Calculated properties

compound	space group	method	remark	mixing enthalpy with respect to Pmmm TaNbO<sub>4</sub> and Pmmm TaWO<sub>4</sub> [meV/atom]
Ta<sub>2</sub>NbWO<sub>8</sub>	Pmmm, #47	rSCAN	doubtful: it includes the strain energy of another functional's geometry	7.843